With DFT (r2SCAN), we obtain for Ti₃ZrGe₂ (I4mm, #107) a volume of 17.4 Å^3/atom.

Calculations on SnZr₈Fe₈Ca₁₂Si₃O₄₈ (I4̄, #82) with r2SCAN+U yield a max. atomic moment of 3.78 μ_B, a J_s of 0.00 T and an energy of the lowest non-ferromagnetic order relative to the ferromagnetic state of -14 meV per magnetic atom.

With DFT (r2SCAN), we obtain for Sn₁₈Hf₃₆GeP₁₇ (P3̄m1, #164) a net magnetization of 0.00 μ_B/atom.

Calculations on the (111) surface of Ga₂ZrMg (P4/mmm, #123) with DFT (r2SCAN) (remark: on (111), N next to Mg and Zr, H to Ga and Zr) yield an energy barrier for NH₃ dissociation from the molecularly adsorbed state (r²SCAN) of 0.91 eV, a DFT-r2SCAN reaction barrier for NH₃ dissociation starting from the free molecule and clean surface of 0.04 eV, an adsorption energy ΔE_ads of NH₃ dissociated into neighboring fragments, calculated with r2SCAN of -1.37 eV and a r2SCAN saddle-point energy for NH₃ dissociation of 0.038 eV.

Calculations on AlInSb₂ (P4̄m2, #115) with hybrid DFT (HSE06) yield a N_v*K* for holes (HSE06) of 0.7, a smallest principal hole effective mass (HSE06) of 0.26 mₑ, a HSE06 hole effective mass along the heaviest direction of 0.43 mₑ, a smallest HSE06 direct gap between the top two valence bands near the band edge of 0.10 eV, an assured hole complexity factor calculated with the HSE06 hybrid functional of 0.7 and an assured HSE06 hole DOS effective mass of 0.24 mₑ.

Calculations on GeSi₃ (P4̄m2, #115) with DFT (r2SCAN) yield a volumetric mass density of 3.14 g/cm3, a formation energy with respect to competing phases of 8 meV per atom and a cohesive energy per atom of 4.46 eV/atom.

Calculations on Hf₂Sb₃Te (Pnnm, #58) with DFT (r2SCAN) yield a volumetric mass density of 9.49 g/cm3, a formation energy with respect to competing phases of 116 meV per atom, a cohesive energy per atom of 4.26 eV/atom and a DOS at the Fermi level of 0.28 per eV per atom.

Calculations on BaLaCuS3 (Pnma) with DFT (r2SCAN) yield a net magnetization of 0.00 μ_B/atom.

With DFT (r2SCAN), we obtain for a neutral V_Fe center in AlFe₈Ta₃ (P3m1, #156) a ΔM_tot per vacancy of -1.25 μ_B.

Calculations on Li₄As₂O₇ (P1̄, #2) with DFT (r2SCAN) yield a volumetric mass density of 3.19 g/cm3, a formation energy with respect to competing phases of 8 meV per atom and a cohesive energy per atom of 4.39 eV/atom.

Calculations on interstitial C in Ti7SiN8 (Fm-3m) with DFT (r2SCAN) (remark: with the framework broken) yield a C–host binding energy for a single guest atom of -3.20 eV.

Calculations on Sr₂Sb (R3̄m, #166) with vdW-DF3-opt2 yield a net magnetization of 0.00 μ_B/atom.

With r2SCAN+rVV10, we obtain for Co2CuSnGe (Pmma) a volume of 13.8 Å^3/atom.

Experimentally, As4Se4 (P21/c) has a density of 4.811 g/cm³ (monoclinic). Calculations on As4Se4 (P21/c) with DFT (r2SCAN) yield a volumetric mass density of 4.36 g/cm3, a formation energy with respect to competing phases of -3 meV per atom and a cohesive energy per atom of 2.82 eV/atom.

With DFT (r2SCAN), we obtain for TaSi (Immm) a net magnetization of 0.00 μ_B/atom.

Calculations on Zr₂N (P4₂/mnm, #136) with r2SCAN+rVV10 yield a net magnetization of 0.00 μ_B/atom.

With DFT (r2SCAN), we obtain for Cu₂Ni₆Y₃ (Im3̄m, #229) a formation energy of -0.32 eV/atom.

With r2SCAN+rVV10, we obtain for CuGeAsTe (Pca2₁, #29) a bulk modulus B_0 of 66 GPa.

Calculations on SrCu2O2 (I41/amd) with TASK yield a computed E_g^dir − E_g (TASK) of 0.00 eV.

Calculations on Ga₂Ni₂La₃ (Pbcm, #57) with DFT (r2SCAN) yield a volume of 22.4 Å^3/atom.

With r2SCAN+rVV10, we obtain for GaSiO3 (P21) a volume of 13.7 Å^3/atom.

Calculations on the (101) surface of Ti₂Hf₂N₃ (C2/m, #12) with DFT (r2SCAN) yield a specific surface energy of 1.96 J m⁻².

Calculations on the (201̄) surface of CoTa₂Si₂ (C2/m, #12) with DFT (r2SCAN) yield an electron work function of 4.38 eV.

Calculations on Mn₇PbBa₁₆I₄₈ (P1̄, #2) with r2SCAN+U+rVV10 yield a volume of 40.3 Å^3/atom.